crystal	symmetry	case	functional	remark	result	experimental value
orthorhombic ordered HgS0.5Se0.5	Amm2	keeping the Pb2SSe lattice	rVV10	-	mean Fermi velocity ⟨vF⟩ 2.740 10⁵ m/s	-
cubic Au	Im-3m	-	RPBE	-	mean Fermi velocity ⟨vF⟩ 13.61 10⁵ m/s; elastic tensor component C11 111.3 GPa; elastic tensor component C12 120.3 GPa; elastic tensor component C44 47.52 GPa	-
rock salt AgF	Fm-3m	-	LDA	-	mean Fermi velocity ⟨vF⟩ 2.239 10⁵ m/s	-
TaNbP2	P3m1	-	PBEsol	-	mean Fermi velocity ⟨vF⟩ 2.211 10⁵ m/s	-
monoclinic Se	C2/m	pressurized to 6 GPa	LDA	-	mean Fermi velocity ⟨vF⟩ 6.570 10⁵ m/s	-
hcp Mn	-	-	PBE	doubtful	mean Fermi velocity ⟨vF⟩ 2.843 10⁵ m/s	-
TlGaSb2	P4/mmm	-	PBE	doubtful	mean Fermi velocity ⟨vF⟩ 9.024 10⁵ m/s	-
trigonal MoHfN2	P-3m1	+0.75% axial strain in the [1-100] direction	SCAN	doubtful	mean Fermi velocity ⟨vF⟩ 3.585 10⁵ m/s	-
orthorhombic RuCo	Cmcm	-	PBEsol	doubtful	mean Fermi velocity ⟨vF⟩ 2.510 10⁵ m/s	-
tetragonal Ru2TiTa	P4/mmm	under +4.5% shear between [110] and [001]	LDA	-	mean Fermi velocity ⟨vF⟩ 3.267 10⁵ m/s	-
cubic NbN	Fm-3m	-	PBEsol	-	mean Fermi velocity ⟨vF⟩ 9.000 10⁵ m/s	-
Sb	Pm-3m	-	rSCAN	-	mean Fermi velocity ⟨vF⟩ 16.10 10⁵ m/s	-
cubic PbCa3	Pm-3m	-	LDA	-	mean Fermi velocity ⟨vF⟩ 2.530 10⁵ m/s	-
tetragonal MnI2	P4/mmm	-	LDA	not the ground state	mean Fermi velocity ⟨vF⟩ 2.362 10⁵ m/s; highest spin magnetic moment among all atomic sites 4.091 μ_B	MnI2 (CdI2 type, P-3m1): ordered moment 4.6 μB (for Mn, helimagnetic phase)
orthorhombic ordered Nb0.5Ta0.5Si	Cmmm	-	PBEsol	-	mean Fermi velocity ⟨vF⟩ 7.346 10⁵ m/s	-
AgGa	Pm-3m	-	r2SCAN	doubtful	mean Fermi velocity ⟨vF⟩ 11.88 10⁵ m/s	-